DFT results

| Compound | Symmetry | Case | Theory | Remark | Electron work function [eV] |
|---|---|---|---|---|---|
| atokite (SnPd3) | - | (111) facet, 11.5 Å film | DFT (PBE) | - | 4.7 |
| ordered In0.5Ga0.5Te (11-20) | R-3m | 6.4 Å film | r2SCAN meta-GGA | - | 4.5 |
| alpha-HgNa (001) | - | 8.0 Å film | PBEsol+D3(BJ) | - | 3.0 |
| MgAg3 intermetallic | I4/mmm | (100) facet, 4.1 Å film | revPBE+D3(BJ) | - | 4.0 |
| Ni3S2 | R32 | (10-11) surface, 8.1 Å film | r2SCAN meta-GGA | - | 4.7 |
| WTaGe2Si2 | - | film, in (100) orientation,, about 8 Å thick (on the ordered crystal's own axes), with Zr for the outermost Ge | DFT (PBE) | - | 3.1 |
| ordered Ga0.6Al0.4Sb (11-20) | R3m | 6.5 Å film | DFT (PBEsol) | doubtful | 4.7 |
| MoPt2-type Pt2V (001) | - | 4.2 Å film | DFT (PBE) | - | 5.5 |
| PtCoGeSi (010) | Pmc21 | 12.1 Å film | r²SCAN+rVV10 | - | 4.7 |
| Li2PdAl intermetallic | F-43m | (110) facet, 6.5 Å film | DFT (PBE) | - | 3.6 |
| Pt2NiCuAl5 intermetallic | P3m1 | (11-20) facet, 6.1 Å film | r2SCAN meta-GGA | - | 4.6 |
| AgAl3 intermetallic | C2/m | (001) facet, 9.6 Å film | DFT (PBEsol) | - | 4.1 |